Q: What does r2SCAN give for OZr (space group C2/m, No. 12)?
A: The crystallographic density Dx is 6.52 g/cm^3, the energy relative to competing phases is 208 meV/atom, the cohesive energy Ec is 6.96 eV per atom and the electronic density of states at the Fermi level N(EF) is 0.18 per eV per atom.

Q: What does r2SCAN+rVV10 give for CuIn4K3Se8 (space group P21, No. 4)?
A: The V/N is 27.9 Å3/atom.